We ran TASK on a near-interfacial silicon vacancy in a SiO2/Si0.75Ge0.25 heterostructure ((001) orientation, Si0.75Ge0.25 strained in plane to match silicon) (3.3 Å into the Si0.75Ge0.25 from interface 2, at a site bonded to 1 Ge + 3 Si) (remark: one site in one model; one charge is only metastable; a nearby site is lower; a lower state of another sort isn't counted; not converged with the cell's size; the same calculation in HSE06 missed its lab check) and found that its Et − Ev (+1/0), Si0.75Ge0.25 is -0.39 eV.
We ran r2SCAN on interstitial H near the strained-Si0.75Ge0.25/Si(001) interface (pseudomorphic) (4.1 Å into the Si0.75Ge0.25 from interface 1, bonded to 1 Ge + 1 Si at charge +1, bonded to 1 Si at charge -1) (remark: one site in one model; a metastable level in HSE06; the same calculation in HSE06 missed its lab check) and found that its Et − Ev (+1/0), Si0.75Ge0.25 is 0.37 eV and its Et − Ev (0/-1), Si0.75Ge0.25 is 0.12 eV.